Computed values

1. RuAl (CsCl prototype), Σ3 (112)[1-10] symmetric tilt grain boundary, Si on Ru site, solute coverage of one atom per 0.87 nm²: r2SCAN (remark: not checked against measurements; the host has moments that may be an artifact) free-surface minus interface segregation energy per solute atom (Rice-Wang, negative = embrittling), with the most stable site on either fracture surface -2.17 eV, change in the Griffith work of interfacial separation due to the solute (most stable site on either fracture surface) -0.40 J/m^2, free-surface segregation energy ΔE$_{seg}$^FS in RuAl, relative to the solute on a substitutional bulk site, for the most stable site on either fracture surface (negative = segregation favored) -3.02 eV